At the DFT (r2SCAN) level, O10Pu4Zr (No. 166) shows a Nv at 300 K of 1.8e+20 cm⁻³, a spacing between the uppermost valence band and the next one of like spin of 0.30 eV and an absolute energy difference between the majority- and minority-spin VBMs of 0.22 eV.

According to r2SCAN+U, CoF6SbTl (No. 143) has a Nv at 300 K of 5.7e+20 cm⁻³, a spacing between the uppermost valence band and the next one of like spin of 0.21 eV and an absolute energy difference between the majority- and minority-spin VBMs of 0.39 eV.

According to r2SCAN+U, Ni2O24P6V3W (No. 1) has a Nv at 300 K of 5.8e+20 cm⁻³, a spacing between the uppermost valence band and the next one of like spin of 0.13 eV and an absolute energy difference between the majority- and minority-spin VBMs of 0.06 eV.

According to r2SCAN+U, CrCmO4 (No. 98) has a Nv at 300 K of 5.8e+20 cm⁻³, a spacing between the uppermost valence band and the next one of like spin of 0.00 eV and an absolute energy difference between the majority- and minority-spin VBMs of 2.24 eV.

At the r2SCAN+U level, MnPaReO6 (P-31c) shows a Nv at 300 K of 3.5e+20 cm⁻³, a spacing between the uppermost valence band and the next one of like spin of 0.00 eV and an absolute energy difference between the majority- and minority-spin VBMs of 1.13 eV.

At the r2SCAN+U level, AcCrMoO6 (No. 149) shows a Nv at 300 K of 6.4e+19 cm⁻³, a spacing between the uppermost valence band and the next one of like spin of 0.26 eV and an absolute energy difference between the majority- and minority-spin VBMs of 1.37 eV.

At the r2SCAN+U level, NiO8Ta2Zn2 (No. 15) shows a Nv at 300 K of 1.2e+20 cm⁻³, a spacing between the uppermost valence band and the next one of like spin of 0.00 eV and an absolute energy difference between the majority- and minority-spin VBMs of 0.25 eV.

At the r2SCAN+rVV10 level, orthorhombic technetium(VI) fluoride shows a Nv at 300 K of 5.7e+20 cm⁻³, a spacing between the uppermost valence band and the next one of like spin of 0.00 eV and an absolute energy difference between the majority- and minority-spin VBMs of 2.73 eV.

According to r2SCAN+rVV10, C4H10Cl4MoO2 (No. 9) has a Nv at 300 K of 1e+21 cm⁻³, a spacing between the uppermost valence band and the next one of like spin of 0.00 eV and an absolute energy difference between the majority- and minority-spin VBMs of 1.85 eV.

At the r2SCAN+U level, CrFO (No. 11) shows a Nv at 300 K of 7.3e+20 cm⁻³, a spacing between the uppermost valence band and the next one of like spin of 0.11 eV and an absolute energy difference between the majority- and minority-spin VBMs of 0.18 eV.

At the r2SCAN+rVV10 level, Cl6NaRb2Zr (No. 225) shows a Nv at 300 K of 6.1e+20 cm⁻³.

According to r2SCAN+U, Cl6InKU (No. 163) has a Nv at 300 K of 1.5e+20 cm⁻³, a spacing between the uppermost valence band and the next one of like spin of 0.00 eV and an absolute energy difference between the majority- and minority-spin VBMs of 0.39 eV.

At the r2SCAN+U level, Ba2CrAmO6 (Fm-3m) shows a Nv at 300 K of 4.8e+20 cm⁻³, a spacing between the uppermost valence band and the next one of like spin of 0.00 eV and an absolute energy difference between the majority- and minority-spin VBMs of 0.16 eV.

At the DFT (r2SCAN) level, AlCuF6Na (No. 163) shows a Nv at 300 K of 1.7e+21 cm⁻³, a spacing between the uppermost valence band and the next one of like spin of 0.00 eV and an absolute energy difference between the majority- and minority-spin VBMs of 0.70 eV.

According to DFT (r2SCAN), AgGd5S8 (No. 82) has a Nv at 300 K of 7.3e+19 cm⁻³, a spacing between the uppermost valence band and the next one of like spin of 0.62 eV and an absolute energy difference between the majority- and minority-spin VBMs of 0.01 eV.

At the r2SCAN+rVV10 level, C11H8Cl2CuN2O (P-1) shows a Nv at 300 K of 4.4e+20 cm⁻³, a spacing between the uppermost valence band and the next one of like spin of 0.00 eV and an absolute energy difference between the majority- and minority-spin VBMs of 0.09 eV.

At the DFT (r2SCAN) level, La2NpO6 (C2/m) shows a Nv at 300 K of 2.3e+20 cm⁻³, a spacing between the uppermost valence band and the next one of like spin of 0.99 eV and an absolute energy difference between the majority- and minority-spin VBMs of 0.83 eV.

At the DFT (r2SCAN) level, tetragonal europium(III) vanadate (No. 141) shows a Nv at 300 K of 3.9e+20 cm⁻³, a spacing between the uppermost valence band and the next one of like spin of 0.00 eV and an absolute energy difference between the majority- and minority-spin VBMs of 0.35 eV.

At the DFT (r2SCAN) level, Ac2AgO8Pu (No. 2) shows a Nv at 300 K of 7.2e+20 cm⁻³, a spacing between the uppermost valence band and the next one of like spin of 0.00 eV and an absolute energy difference between the majority- and minority-spin VBMs of 0.01 eV.

At the DFT (r2SCAN) level, CsReF6 (R-3) shows a Nv at 300 K of 3.1e+21 cm⁻³ and a spacing between the uppermost valence band and the next one of like spin of 0.00 eV.

At the r2SCAN+U+rVV10 level, CsBiFeCl6 (C2) shows a Nv at 300 K of 1.9e+20 cm⁻³, a spacing between the uppermost valence band and the next one of like spin of 0.86 eV and an absolute energy difference between the majority- and minority-spin VBMs of 0.85 eV.

At the DFT (r2SCAN) level, Cl2Eu2O7Ta2 (No. 12) shows a Nv at 300 K of 3.3e+20 cm⁻³, a spacing between the uppermost valence band and the next one of like spin of 0.01 eV and an absolute energy difference between the majority- and minority-spin VBMs of 0.26 eV.

According to DFT (r2SCAN), Cs2Cu(SeO4)2·4H2O (No. 14) has a Nv at 300 K of 8.7e+20 cm⁻³, a spacing between the uppermost valence band and the next one of like spin of 0.00 eV and an absolute energy difference between the majority- and minority-spin VBMs of 0.41 eV.

According to r2SCAN+U, Fe3H6O14RbSe2 (No. 166) has a Nv at 300 K of 5.3e+19 cm⁻³, a spacing between the uppermost valence band and the next one of like spin of 0.75 eV and an absolute energy difference between the majority- and minority-spin VBMs of 0.51 eV.

At the r2SCAN+U+rVV10 level, C4H4Mn3O10P2 (No. 2) shows a Nv at 300 K of 6.1e+20 cm⁻³, a spacing between the uppermost valence band and the next one of like spin of 0.01 eV and an absolute energy difference between the majority- and minority-spin VBMs of 0.37 eV.

According to r2SCAN+U, Co2Fe3NbO24P6 (No. 146) has a Nv at 300 K of 3e+20 cm⁻³, a spacing between the uppermost valence band and the next one of like spin of 0.02 eV and an absolute energy difference between the majority- and minority-spin VBMs of 0.11 eV.

At the DFT (r2SCAN) level, GdILi2O6 (No. 148) shows a Nv at 300 K of 2.8e+20 cm⁻³, a spacing between the uppermost valence band and the next one of like spin of 0.00 eV and an absolute energy difference between the majority- and minority-spin VBMs of 0.11 eV.

At the r2SCAN+rVV10 level, C12H11Cl3N3Ru (P-1) shows a Nv at 300 K of 4.7e+20 cm⁻³, a spacing between the uppermost valence band and the next one of like spin of 0.01 eV and an absolute energy difference between the majority- and minority-spin VBMs of 0.31 eV.

According to r2SCAN+U, K3Tl3NiF8 (R-3m) has a Nv at 300 K of 3.4e+20 cm⁻³, a spacing between the uppermost valence band and the next one of like spin of 0.00 eV and an absolute energy difference between the majority- and minority-spin VBMs of 0.14 eV.

At the DFT (r2SCAN) level, Cr2Li3PuS6 (No. 12) shows a Nv at 300 K of 6.1e+19 cm⁻³, a spacing between the uppermost valence band and the next one of like spin of 0.42 eV and an absolute energy difference between the majority- and minority-spin VBMs of 1.73 eV.

At the DFT (r2SCAN) level, K2CuF4 (Cmce) shows a Nv at 300 K of 1.2e+21 cm⁻³, a spacing between the uppermost valence band and the next one of like spin of 0.11 eV and an absolute energy difference between the majority- and minority-spin VBMs of 0.26 eV.

At the r2SCAN+U+rVV10 level, CsNiScBr6 (P312) shows a Nv at 300 K of 2.8e+20 cm⁻³, a spacing between the uppermost valence band and the next one of like spin of 0.00 eV and an absolute energy difference between the majority- and minority-spin VBMs of 0.15 eV.